Simulation summary

AM05 predicts that Ga4As2BiP (space group I-4) (+0.8% biaxial strain in the (110) plane) has an average volume per atom of 24.9 A^3/atom.

DFT-HSE06 gives Ti2Os (space group P-3m1, #164) a magnetization M of 0.45 μB/atom.

DFT-PBEsol predicts that AgCu2Zn4 (space group I4/mmm, #139) has an average volume per atom of 13.8 A^3/atom.

DFT-PBEsol gives Pd4Ni (space group I4/mmm, #139) (+2% [110] uniaxial strain) a lattice constant a of 2.737 Å, a c of 18.50 Å, a calculated density of 11.61 g/cm3, a mean nearest-neighbour (NN) spacing of 2.621 Å, a shortest bond length from Ni to its first coordination sphere of 2.543 Å and a longest Ni bond length in the first coordination shell of 2.737 Å.

DFT-PBEsol gives RuIrGe2 (space group P4/mmm, #123) (at the lattice parameters of RuNiGe2) a DOS near EF (about ±0.2 eV) of 0.612 states/eV per atom, an average Fermi velocity of 4.027 10⁵ m/s, a polarization-averaged intraband plasma energy of 6.761 eV, an in-plane Drude plasma frequency of 6.775 eV, an unscreened plasma frequency along c of 6.733 eV and a ⟨ρλ⟩ (orientational average) of 8.350 10⁻¹⁶ Ω m².

DFT-r2SCAN gives In2GaAl3P6 (space group P31m, #157) a static dielectric constant of 10.7.

DFT-PBEsol predicts that GeSn6C (space group P3m1, #156) (+1.2% biaxial strain parallel to (0001)) (remark: without LO-TO splitting) has a highest Γ-point phonon frequency of 508 cm⁻¹.

DFT-r2SCAN predicts that ScCuOSe (space group P4/nmm) (on the lattice of ScCuOS) has a calculated minimum direct band gap of 2.061 eV.

DFT-r2SCAN gives AlSnO3 (space group P-31m, #162) a static dielectric constant of 9.4.

DFT-r2SCAN predicts that silver aluminium oxide (space group Pna21, #33) has a static dielectric constant of 8.8.

HSE06+BSE gives HZnOF (space group Pnma, #62) a BSE refractive index at 589 nm of 1.723.

DFT-HSE06 gives BeCdSe2 (space group P-4m2, #115) (+1% biaxial strain parallel to (001)) a calculated E_gap of 2.51 eV.

DFT-PBEsol gives CdAg6Al (space group P4/mmm, #123) a single-crystal elastic constant C33 of 133.2 GPa, a single-crystal elastic constant C44 of 54.46 GPa, a VRH Poisson's ratio of 0.374, a longitudinal sound velocity vl (polycrystalline) of 3.991 km s⁻¹, a transverse elastic wave velocity in the polycrystal of 1.788 km s⁻¹ and a Debye characteristic temperature from elastic data of 234.6 K.

DFT-PBEsol gives ordered ZnHf0.5Ti0.5O3 (space group R3, #146) (remark: doubtful) an electron effective mass m* of 2.93 m_0.

DFT-PBEsol gives ordered BeZnSe1.5Te0.5 (space group R3m, #160) a single-crystal elastic constant C13 of 36.50 GPa, a single-crystal elastic constant C33 of 138.6 GPa, a single-crystal elastic constant C44 of 28.46 GPa, a VRH Poisson's ratio of 0.281, a longitudinal sound velocity vl (polycrystalline) of 4.639 km s⁻¹ and a transverse elastic wave velocity in the polycrystal of 2.562 km s⁻¹.

MS1 predicts that Pt5Sn (space group C2/m, #12) has a DOS near EF (about ±0.2 eV) of 0.715 states/eV per atom.

r²SCAN+rVV10 gives SrHfAu2 (space group P4/mmm, #123) (at the lattice parameters of SrHfPd2) (remark: doubtful) an average Fermi velocity of 4.316 10⁵ m/s.

DFT-r2SCAN gives Mo4Rh3Pt (space group Cmm2, #35) a λe-ph of 0.433 and an electron mean free path (EMFP) at 300 K of 7.607 nm.

SCAN predicts that titanium orthosilicate (space group P63mc, #186) has an electron effective mass m* of 2.90 m_0.

rVV10 gives Fe2Ga2S5 (space group P-3m1, #164) (remark: not the ground state) a ΔHf of -0.52 eV/atom.

SevenNet-l3i5 (machine-learned potential) predicts that Pb3CdS4 (space group Pmmm, #47) has an average volume per atom of 25.5 A^3/atom.

DFT-r2SCAN predicts that palladium(IV) fluoride (space group Fdd2, #43) (+2.4% biaxial strain parallel to (001)) (remark: doubtful) has a static dielectric constant of 5.1.

DFT (LDA) predicts that KIBr2 (space group R-3m, #166) has an electron effective mass m* of 0.63 m_0.

DFT-PBEsol predicts that InAl3NSb3 (space group R3m, #160) has a ΔHf of -0.08 eV/atom.

DFT-r2SCAN predicts that Cd2ZnSe3 (space group I-4m2, #119) (pressurized to 1.5 GPa) has a lattice constant a of 4.171 Å, a c of 17.98 Å, a calculated density of 5.598 g/cm3, a mean nearest-neighbour (NN) spacing of 2.542 Å, a shortest bond length from Se to its first coordination sphere of 2.462 Å and a longest Se bond length in the first coordination shell of 2.626 Å.

DFT-HSE06 predicts that Zr4Pd4Li3Ag (space group Imm2, #44) has a calculated E_gap of 0.00 eV.

DFT-PBEsol gives CrPd4 (space group I4/m) (remark: not the ground state) a transverse elastic wave velocity in the polycrystal of 2.377 km s⁻¹ and a Debye characteristic temperature from elastic data of 327.9 K.

HSE12 predicts that ordered Cd0.5Hg0.5S (space group C2, #5) (-1.2% biaxial strain parallel to (010)) has a calculated E_gap of 1.97 eV.

As measured, Mg2SiO4 (forsterite, orthorhombic, Pnma) has a static permittivity of 6.2. DFT-r2SCAN gives dimagnesium silicate (space group I-42d, #122) a static dielectric constant of 9.3.

HISS+SOC gives half-Heusler lanthanum platinum bismuthide an average volume per atom of 27.4 A^3/atom.

DFT-HSE06 gives MgMnNi4Au2N2 (space group I4/mmm) (-2% biaxial strain in the (100) plane) (remark: not the ground state) a DOS near EF (about ±0.2 eV) of 0.145 states/eV per atom, a spin polarization around the Fermi energy of -19.39 % and a max. atomic spin moment ms of 3.433 Bohr magnetons.

DFT-HSE06 gives ZrTaZn (space group Imma, #74) (at the lattice parameters of ZrTaAl) a DOS near EF (about ±0.2 eV) of 0.710 states/eV per atom.